| crystal | space group | system | theory | remark | result |
|---|---|---|---|---|---|
| tetragonal ZrHf4N4 | I4/m | -1.5% equibiaxial strain in (001), other strain components zero | DFT-PBEsol | doubtful: the average over energy may be far from the value at the Fermi level itself, and can even change the other way | near-Fermi-level density of states (DOS, window half-width ≈ 0.2 eV) 0.428 states/eV per atom |
| orthorhombic NiCoFe5Mn | Immm | - | DFT (r2SCAN) | - | near-Fermi-level density of states (DOS, window half-width ≈ 0.2 eV) 0.569 states/eV per atom; spin polarization around the Fermi energy -40.65 %; largest on-site spin moment 2.800 Bohr magnetons |
| tetragonal Co4MoTi5 | P4/mmm | (001) biaxial strain, ε = +0.75% | OFR2 | - | near-Fermi-level density of states (DOS, window half-width ≈ 0.2 eV) 1.014 states/eV per atom |
| cubic CdIr7 | Fm-3m | at the lattice parameters of Ir7Ga | hybrid DFT (HSE06) | doubtful | near-Fermi-level density of states (DOS, window half-width ≈ 0.2 eV) 0.517 states/eV per atom |